DFT results

Zr2Fe5B4 in #69 was studied in r2SCAN, where its Vzz(Zr) equals 4.80 ×10²¹ V/m², its EFG asymmetry parameter η at the Zr site equals 0.29, its absolute value of eQV_zz/h at the zirconium nucleus equals 20.4 MHz, its highest nuclear quadrupole resonance frequency of zirconium equals 6.03 MHz, its Vzz(B) equals 1.04 ×10²¹ V/m² and its EFG asymmetry parameter η at the B site equals 0.61.
Within r2SCAN+rVV10, NaYGeCl6 in #163 is found to have a Vzz(Ge) of 0.50 ×10²¹ V/m², an EFG asymmetry parameter η at the Ge site of 0.00, an absolute value of eQV_zz/h at the germanium nucleus of 2.38 MHz, a highest nuclear quadrupole resonance frequency of germanium of 0.397 MHz, a Vzz(Cl) of -6.59 ×10²¹ V/m² and an EFG asymmetry parameter η at the Cl site of 0.71.
Within r2SCAN+U, CaFeSiO5 in C2/c is found to have a Vzz(Ca) of 4.52 ×10²¹ V/m², an EFG asymmetry parameter η at the Ca site of 0.04, an absolute value of eQV_zz/h at the calcium nucleus of 4.46 MHz, a highest nuclear quadrupole resonance frequency of calcium of 0.956 MHz, a Vzz(Fe) of -2.02 ×10²¹ V/m² and an EFG asymmetry parameter η at the Fe site of 1.
Within r2SCAN+U, K2Cu2TeO6 in #12 is found to have a Vzz(K) of -5.42 ×10²¹ V/m², an EFG asymmetry parameter η at the K site of 0.00, an absolute value of eQV_zz/h at the potassium nucleus of 7.90 MHz, a highest nuclear quadrupole resonance frequency of potassium of 3.95 MHz, a Vzz(Cu) of -15.3 ×10²¹ V/m² and an EFG asymmetry parameter η at the Cu site of 0.18.
Within r2SCAN, Ti2Zn in Cmcm is found to have a Vzz(Zn) of -2.32 ×10²¹ V/m², an EFG asymmetry parameter η at the Zn site of 0.94, an absolute value of eQV_zz/h at the zinc nucleus of 6.84 MHz and a highest nuclear quadrupole resonance frequency of zinc of 1.83 MHz.
GeP in #164 was studied in r2SCAN+rVV10, where its Vzz(Ge) equals -5.09 ×10²¹ V/m², its EFG asymmetry parameter η at the Ge site equals 0.00, its absolute value of eQV_zz/h at the germanium nucleus equals 24.1 MHz, its highest nuclear quadrupole resonance frequency of germanium equals 4.02 MHz, its Vzz(P) equals 5.50 ×10²¹ V/m² and its EFG asymmetry parameter η at the P site equals 0.00.
Within r2SCAN, TlBa2CuO5 in P4/mmm is found to have a Vzz(Tl) of -57.7 ×10²¹ V/m², an EFG asymmetry parameter η at the Tl site of 0.00, a Vzz(Ba) of -8.46 ×10²¹ V/m², an EFG asymmetry parameter η at the Ba site of 0.00, an absolute value of eQV_zz/h at the barium nucleus of 48.3 MHz and a highest nuclear quadrupole resonance frequency of barium of 24.1 MHz.
Within r2SCAN, CeCoSi2 in #63 is found to have a Vzz(Co) of -1.14 ×10²¹ V/m², an EFG asymmetry parameter η at the Co site of 0.37, an absolute value of eQV_zz/h at the cobalt nucleus of 11.6 MHz and a highest nuclear quadrupole resonance frequency of cobalt of 2.44 MHz.
Mg2SnCl6 in #162 was studied in r2SCAN+rVV10, where its Vzz(Mg) equals 0.08 ×10²¹ V/m², its EFG asymmetry parameter η at the Mg site equals 0.00, its absolute value of eQV_zz/h at the magnesium nucleus equals 0.385 MHz, its highest nuclear quadrupole resonance frequency of magnesium equals 0.115 MHz, its Vzz(Sn) equals -0.87 ×10²¹ V/m² and its EFG asymmetry parameter η at the Sn site equals 0.00.
TiV2Se4 in #12 was studied in r2SCAN, where its Vzz(Ti) equals -4.23 ×10²¹ V/m², its EFG asymmetry parameter η at the Ti site equals 0.94, its absolute value of eQV_zz/h at the titanium nucleus equals 25.3 MHz, its highest nuclear quadrupole resonance frequency of titanium equals 4.90 MHz, its Vzz(V) equals 1.23 ×10²¹ V/m² and its EFG asymmetry parameter η at the V site equals 0.47.
Within r2SCAN+rVV10, Cs2CdNp3S8 in #8 is found to have a Vzz(Cd) of -6.69 ×10²¹ V/m² and an EFG asymmetry parameter η at the Cd site of 0.94.
Within r2SCAN, Ca5Cu in #123 is found to have a Vzz(Cu) of 0.23 ×10²¹ V/m², an EFG asymmetry parameter η at the Cu site of 0.00, an absolute value of eQV_zz/h at the copper nucleus of 1.25 MHz and a highest nuclear quadrupole resonance frequency of copper of 0.623 MHz.
Within r2SCAN, clinobarylite (BaBe2Si2O7) is found to have a Vzz(Ba) of -3.94 ×10²¹ V/m², an EFG asymmetry parameter η at the Ba site of 0.46, an absolute value of eQV_zz/h at the barium nucleus of 22.5 MHz, a highest nuclear quadrupole resonance frequency of barium of 11.6 MHz, a Vzz(Be) of -0.23 ×10²¹ V/m² and an EFG asymmetry parameter η at the Be site of 0.48.
RbPaOSe2 in #11 was studied in r2SCAN+rVV10, where its Vzz(Rb) equals 3.08 ×10²¹ V/m², its EFG asymmetry parameter η at the Rb site equals 0.06, its absolute value of eQV_zz/h at the rubidium nucleus equals 9.93 MHz, its highest nuclear quadrupole resonance frequency of rubidium equals 4.97 MHz, its Vzz(Pa) equals 10.6 ×10²¹ V/m² and its EFG asymmetry parameter η at the Pa site equals 0.98.
SrIr3Si2 in #74 was studied in r2SCAN, where its Vzz(Sr) equals 6.91 ×10²¹ V/m², its EFG asymmetry parameter η at the Sr site equals 0.09, its absolute value of eQV_zz/h at the strontium nucleus equals 50.9 MHz, its highest nuclear quadrupole resonance frequency of strontium equals 8.48 MHz, its Vzz(Si) equals -2.93 ×10²¹ V/m² and its EFG asymmetry parameter η at the Si site equals 0.72.
Sr2GaRuO6 in #225 was studied in r2SCAN, where its Vzz(O) equals 9.47 ×10²¹ V/m², its EFG asymmetry parameter η at the O site equals 0.03, its absolute value of eQV_zz/h at the oxygen nucleus equals 5.86 MHz and its highest nuclear quadrupole resonance frequency of oxygen equals 1.76 MHz.
Within r2SCAN, RhZn6 in Fm-3m is found to have a Vzz(Rh) of 0.00 ×10²¹ V/m², a Vzz(Zn) of -6.86 ×10²¹ V/m², an EFG asymmetry parameter η at the Zn site of 0.81, an absolute value of eQV_zz/h at the zinc nucleus of 20.2 MHz and a highest nuclear quadrupole resonance frequency of zinc of 5.52 MHz.
Within r2SCAN+rVV10, AuPbSb in #186 is found to have a Vzz(Pb) of 10.0 ×10²¹ V/m², an EFG asymmetry parameter η at the Pb site of 0.00, a Vzz(Sb) of 1.51 ×10²¹ V/m², an EFG asymmetry parameter η at the Sb site of 0.00, an absolute value of eQV_zz/h at the antimony nucleus of 19.8 MHz and a highest nuclear quadrupole resonance frequency of antimony of 5.93 MHz.
Ca6Zn5Ge in #65 was studied in r2SCAN, where its Vzz(Ge) equals -2.53 ×10²¹ V/m², its EFG asymmetry parameter η at the Ge site equals 0.33, its absolute value of eQV_zz/h at the germanium nucleus equals 12.0 MHz and its highest nuclear quadrupole resonance frequency of germanium equals 1.98 MHz.
Within r2SCAN+rVV10, CuSH in P21 is found to have a Vzz(Cu) of 7.91 ×10²¹ V/m², an EFG asymmetry parameter η at the Cu site of 0.16, an absolute value of eQV_zz/h at the copper nucleus of 42.1 MHz, a highest nuclear quadrupole resonance frequency of copper of 21.1 MHz, a Vzz(H) of 1.93 ×10²¹ V/m² and an EFG asymmetry parameter η at the H site of 0.04.
C8H5F6NO4S2 in #43 was studied in r2SCAN+rVV10, where its Vzz(N) equals -11.4 ×10²¹ V/m², its EFG asymmetry parameter η at the N site equals 0.24, its absolute value of eQV_zz/h at the nitrogen nucleus equals 5.63 MHz, its highest nuclear quadrupole resonance frequency of nitrogen equals 4.56 MHz, its Vzz(S) equals 5.99 ×10²¹ V/m² and its EFG asymmetry parameter η at the S site equals 0.53.
CaLa2Pd4Sb3 in #115 was studied in r2SCAN, where its Vzz(Ca) equals 3.76 ×10²¹ V/m², its EFG asymmetry parameter η at the Ca site equals 0.00, its absolute value of eQV_zz/h at the calcium nucleus equals 3.71 MHz, its highest nuclear quadrupole resonance frequency of calcium equals 0.795 MHz, its Vzz(La) equals 6.50 ×10²¹ V/m² and its EFG asymmetry parameter η at the La site equals 0.25.
Zr4Co3Ni in Pmm2 was studied in r2SCAN, where its Vzz(Ni) equals -3.09 ×10²¹ V/m², its EFG asymmetry parameter η at the Ni site equals 0.93, its absolute value of eQV_zz/h at the nickel nucleus equals 12.1 MHz and its highest nuclear quadrupole resonance frequency of nickel equals 6.87 MHz.
C6H4CdN6O8Pb2 in #15 was studied in r2SCAN+rVV10, where its Vzz(Pb) equals -30.5 ×10²¹ V/m², its EFG asymmetry parameter η at the Pb site equals 0.38, its Vzz(Cd) equals -11.2 ×10²¹ V/m² and its EFG asymmetry parameter η at the Cd site equals 0.66.
Within r2SCAN+U, ZnFeTi(PO4)3 in R3c is found to have a Vzz(Zn) of -2.29 ×10²¹ V/m², an EFG asymmetry parameter η at the Zn site of 0.00, an absolute value of eQV_zz/h at the zinc nucleus of 6.75 MHz, a highest nuclear quadrupole resonance frequency of zinc of 2.03 MHz, a Vzz(Fe) of 1.60 ×10²¹ V/m² and an EFG asymmetry parameter η at the Fe site of 0.00.
GeSe in Cmcm was studied in r2SCAN+rVV10, where its Vzz(Ge) equals -9.29 ×10²¹ V/m², its EFG asymmetry parameter η at the Ge site equals 0.02, its absolute value of eQV_zz/h at the germanium nucleus equals 44.0 MHz, its highest nuclear quadrupole resonance frequency of germanium equals 7.34 MHz, its Vzz(Se) equals -0.32 ×10²¹ V/m² and its EFG asymmetry parameter η at the Se site equals 0.19.
LiTl3U2Se6 in #12 was studied in r2SCAN+rVV10, where its Vzz(Li) equals -0.02 ×10²¹ V/m².
Mn2ZrGe4O12 in #125 was studied in r2SCAN+U, where its Vzz(Mn) equals 7.52 ×10²¹ V/m², its EFG asymmetry parameter η at the Mn site equals 0.41, its absolute value of eQV_zz/h at the manganese nucleus equals 60.0 MHz, its highest nuclear quadrupole resonance frequency of manganese equals 17.4 MHz, its Vzz(Zr) equals 6.90 ×10²¹ V/m² and its EFG asymmetry parameter η at the Zr site equals 0.00.
CSO3ClF3 in #14 was studied in r2SCAN+rVV10, where its Vzz(Cl) equals 38.5 ×10²¹ V/m², its EFG asymmetry parameter η at the Cl site equals 0.05, its absolute value of eQV_zz/h at the chlorine nucleus equals 76.0 MHz and its highest nuclear quadrupole resonance frequency of chlorine equals 38.0 MHz.
Within r2SCAN, MgAu3Ge in P-1 is found to have a Vzz(Mg) of 0.36 ×10²¹ V/m², an EFG asymmetry parameter η at the Mg site of 0.97, an absolute value of eQV_zz/h at the magnesium nucleus of 1.75 MHz, a highest nuclear quadrupole resonance frequency of magnesium of 0.466 MHz, a Vzz(Ge) of -7.77 ×10²¹ V/m² and an EFG asymmetry parameter η at the Ge site of 0.20.
Ta2FeB2 in #127 was studied in r2SCAN, where its Vzz(B) equals -0.21 ×10²¹ V/m², its EFG asymmetry parameter η at the B site equals 0.63, its absolute value of eQV_zz/h at the boron nucleus equals 0.210 MHz and its highest nuclear quadrupole resonance frequency of boron equals 0.112 MHz.
Within r2SCAN, K2LiAlCl6 in #225 is found to have a Vzz(K) of 0.00 ×10²¹ V/m², a Vzz(Li) of 0.00 ×10²¹ V/m², a Vzz(Al) of 0.00 ×10²¹ V/m², a Vzz(Cl) of 11.4 ×10²¹ V/m², an EFG asymmetry parameter η at the Cl site of 0.00 and an absolute value of eQV_zz/h at the chlorine nucleus of 22.5 MHz.